Computed values

| crystal | space group | case | theory | remark | net spin magnetisation per cell [μ_B] | max. atomic spin moment ms [μ_B] |
|---|---|---|---|---|---|---|
| ordered Mo₀.₅W₀.₅O₃ | No. 99 | neutral missing tungsten atom (v_{W}), 32-atom host supercell | DFT (LDA) | - | 3.993 | 1.131 |
| In2Si2O7 | C2/m | N substituting for O (site 2 of 3), 7.14% N | PBE+D3 | - | 1 | 0.736 |
| Cd2SSe | P3m1 | P substituting for S, 1 in 9 | DFT (PBEsol) | doubtful | 0.001 | 0.000 |
| ordered MoS₁.₇₅Se₀.₂₅ | No. 156 | neutral missing molybdenum atom (v_{Mo}) (site 1 of 4), 48-atom host supercell | DFT (r2SCAN) | - | 1.901 | 0.218 |
| ordered Ge₀.₅Si₀.₅O₂ | No. 5 | nitrogen substitutional on oxygen (N_{O}) (site 2 of 5), N doping level: 6.25% | DFT (PBE) | - | 1 | 0.278 |
| Mg₅ZnO₆ | No. 12 | nitrogen substitutional on oxygen (N_{O}) (next to 6 Mg), 1 out of 12 | DFT (PBE) | doubtful | 0.999 | 0.472 |
| Mn5O8 | C2/m | Fe substituting for Mn (site 1 of 3), 1 in 10 | DFT (PBE) | doubtful: the moment doesn't fit the electron count, so bands are partly filled on this k-mesh | 1.28 | 3.554 |
| ZrS2 | - | As substituting for S in a sheet, under +1% of biaxial strain in its plane, 12.5% As | revPBE | doubtful: the moment doesn't fit the electron count, so bands are partly filled on this k-mesh | 0.750 | 0.163 |
| Mg6S2Se3Te | P3m1 | Sb substituting for S (site 1 of 2), 1 in 6 | DFT (PBEsol) | doubtful: the moment doesn't fit the electron count, so bands are partly filled on this k-mesh | 0.808 | 0.181 |
| Sr2TiMnO6 | Fm-3m | neutral O vacancy, 40-atom cell | DFT (PBEsol) | not the ground state | 12 | 3.176 |
| SnSi₂C₃ | No. 44 | boron substitutional on carbon (B_{C}) (4-fold site), 1 out of 15 | DFT (PBE) | doubtful: the moment doesn't fit the electron count, so bands are partly filled on this k-mesh | 0.776 | 0.131 |
| monoclinic HfO₂ | No. 14 | bismuth substitutional on hafnium (Bi_{Hf}), 1 out of 8 | RPBE | - | 0.995 | 0.168 |
| SrC₂-I | - | lanthanum substitutional on strontium (La_{Sr}), 1 out of 8 | DFT (PBE) | doubtful: the moment doesn't fit the electron count, so bands are partly filled on this k-mesh | 0.552 | 0.030 |
| SrLaGaO₄ | No. 107 | neutral strontium antisite on the lanthanum site (Sr_{La}), 35-atom host supercell | DFT (PBEsol) | doubtful | 0.417 | 0.025 |
| ordered GaSe₀.₅S₀.₅ | No. 187 | chlorine substitutional on sulfur (Cl_{S}), 1 out of 8 | DFT (LDA) | doubtful: the moment doesn't fit the electron count, so bands are partly filled on this k-mesh | 0.657 | 0.037 |
| SbBN2 | P-3m1 | neutral B vacancy, 32-atom cell | DFT (LDA) | doubtful: the moment doesn't fit the electron count, so bands are partly filled on this k-mesh | 1.326 | 0.475 |
| AlBN₂ | No. 26 | lead substitutional on aluminum (Pb_{Al}), 1 out of 8 | PBE+D3(BJ) | - | 0.999 | 0.142 |
| Al3PAs2 | P3m1 | Ge substituting for P, 1 in 4 | DFT (LDA) | doubtful | 0.000 | 0.000 |
| rock-salt YN | Fm-3m | neutral Li interstitial, 32-atom cell | DFT (PBE) | doubtful | 0.308 | 0.005 |
| gamma-HMnO2 | P21/c | neutral O vacancy (4-fold site), 32-atom cell | DFT (r2SCAN) | - | 0.000 | 3.753 |
| WMo₂S₂Se₄ | - | neutral tungsten antisite on the selenium site (W_{Se}) (next to 1 Mo and 2 W) in a sheet, 27-atom host supercell | revPBE | - | 2 | 1.069 |
| ilmenite-type MgSnO₃ | No. 148 | sodium substitutional on magnesium (Na_{Mg}), 1 out of 8 | DFT (r2SCAN) | - | 1 | 0.094 |
| TiO₂ | No. 5 | fluorine substitutional on oxygen (F_{O}) (site 3 of 5), 1 out of 16 | DFT (PBEsol) | - | 1 | 0.196 |
| Cs2O | R-3m | neutral Cs vacancy, 36-atom cell | DFT (PBE) | - | 1.003 | 0.140 |
| CdZn₅STe₅ | No. 156 | aluminum substitutional on cadmium (Al_{Cd}), 1 out of 4 | DFT (r2SCAN) | doubtful: the moment doesn't fit the electron count, so bands are partly filled on this k-mesh | 0.556 | 0.045 |
| HfZrGe2O8 | C2 | neutral F interstitial, 24-atom cell | DFT (LDA) | - | 1 | 0.189 |
| tetragonal LaOCl | P4/nmm | Te substituting for Cl, 1 in 8 | DFT (PBE) | - | 0.999 | 0.375 |
| ReSTe | I-4m2 | neutral S-on-Re antisite, 24-atom cell | DFT (PBE) | doubtful | 0.444 | 0.128 |
| KHgSb | No. 194 | neutral mercury antisite on the antimony site (Hg_{Sb}), 24-atom host supercell | PBE0 | doubtful | 0.500 | 0.046 |
| perovskite-type RbNbO3 | Amm2 | neutral Rb vacancy, 30-atom cell | DFT (PBE) | doubtful | 0.136 | 0.017 |
| InGaPAs | No. 156 | neutral missing indium atom (v_{In}), 36-atom host supercell | DFT (PBE) | doubtful | 0.247 | 0.042 |
| SiO₂ | No. 182 | boron substitutional on silicon (B_{Si}), 1 out of 12 | DFT (LDA) | - | 1 | 0.161 |